* diamond-cubic Ge (space group Fd-3m), (110) surface, 6.1 Å film, hydrogen-capped: PET-MAD-S 1.6 (machine-learned potential) surface formation energy with respect to the bulk and H2 molecules 0.441 J m⁻²
* 2H-silicon carbide (space group P63mc), (11-20) facet, 4.6 Å film, hydrogen-capped: PBE+D3 (remark: doubtful: it includes the strain energy of another functional's geometry) surface formation energy with respect to the bulk and H2 molecules 0.107 J m⁻²
* GeSi3 (space group R3m), (11-20) facet, 7.8 Å film, hydrogen-capped: PW91 (remark: doubtful: it includes the strain energy of another functional's geometry) surface formation energy with respect to the bulk and H2 molecules 0.162 J m⁻²
* alpha-tin, (110) facet, 9.4 Å film, hydrogen-capped: PBEsol+D3(BJ) (remark: doubtful: it includes the strain energy of another functional's geometry) surface formation energy with respect to the bulk and H2 molecules 0.593 J m⁻²
* SnSi2Ge3 (space group Imm2), (010) facet, 12.1 Å film, hydrogen-capped: DFT-PBEsol surface formation energy with respect to the bulk and H2 molecules 0.272 J m⁻²
* SiGe (space group Pmma), (100) surface, 9.9 Å film, hydrogen-capped: DFT-r2SCAN (remark: doubtful: it includes the strain energy of another functional's geometry) surface formation energy with respect to the bulk and H2 molecules 0.231 J m⁻²
* Ge2Si3 (space group C2/m), (100) facet, 17.1 Å film, hydrogen-capped: DFT-PBE surface formation energy with respect to the bulk and H2 molecules 0.304 J m⁻²
* SnGe (space group R-3m), (0001) facet, 7.2 Å film, hydrogen-capped: DFT-PBE surface formation energy with respect to the bulk and H2 molecules 0.412 J m⁻²